monoclinic rubidium cadmium neptunium oxide (Rb2CdNp3O12) (C2/c); r²SCAN shifted to the HSE06 gap; refractive index at long wavelengths 1.96; electronic permittivity 3.84; refractive index at 589 nm 2.02; birefringence at long wavelengths 0.034; birefringence at 589 nm 0.066; Abbe number 19
tetragonal Ti-Co-Al compound Ti8Co3Al4 (P-4m2); r2SCAN; states at the Fermi level 0.60 per eV per atom